Computed values

Compound; Symmetry; Case; Functional; Remark; Result
Sn5S4Te; C2/m; -; r²SCAN; -; cell volume per atom 26.2 A^3/atom
MgAgCl3; P-31m; -; GGA-PBEsol; -; "frequency of the lowest Γ-point optical mode (negative values denote imaginary frequencies) 33.45 1/cm; mean electronic dielectric constant ε∞ 3.559; mean long-wavelength refractive index 1.887; double refraction (ne − no) -0.074"
Zn2Ag4Ca3Sr3; C2/m; -; r²SCAN; -; heat of formation -0.21 eV/atom
TiW2O8; P-3m1; -; r2SCAN+D3(BJ); -; average electron effective mass 0.89 m_e
Ru2YbSi2; I4/mmm; -; TPSS; -; density of electronic states g(E) within roughly 0.4 eV on either side of the Fermi level 0.417 states/eV per atom
GaCu2AgO4; I-42m; -; GGA-PBEsol; -; bulk elastic modulus 122 GPa
Sn2V5Hf; P-4m2; -; HSE06; doubtful: it includes the strain energy of another functional's geometry; heat of formation -0.07 eV/atom
YNbSe4; C2/c; -; MACE-MPA-0 (machine-learned potential); -; bulk elastic modulus 48 GPa
Ga2AlNP2; I-4m2; -; r2SCAN+rVV10; -; cell volume per atom 16.9 A^3/atom
NaH2N; Cm; -; HSE06; -; avg. NN distance at the Na site (14 neighbors) 2.630 Å
Pt2Nb; Immm; +3% [100]/[001] shear strain; r²SCAN; -; frequency of the lowest Γ-point optical mode (negative values denote imaginary frequencies) 104.0 1/cm
ZnHgCd2Te4; P3m1; -; PET-MAD-S 1.6+D3(BJ) (machine-learned potential); -; "isotropic shear modulus μ (Hill approximation) 14.25 GPa; E_VRH 38.44 GPa; second-order elastic constant C11 60.72 GPa; second-order elastic constant C12 34.29 GPa; second-order elastic constant C13 28.76 GPa; second-order elastic constant C33 76.82 GPa"